Q: What does DD-PBE0 on HSE06 geometries give for interstitial W in zinc-blende GaAs (F-43m) (charge +3, spin 3/2, about Td symmetry, nucleus: As with 4 Ga at 2.51 to 2.53 Å and 1 W at 2.81 Å, 2.81 Å from the atom with the most spin, mean of 6 alike) (remark: the isotropic part lacks core polarization)?
A: The ⁷⁵As isotropic hfcc is 1.05 MHz and the ⁷⁵As anisotropic hyperfine constant b (A∥ = a + 2b) is 11.9 MHz.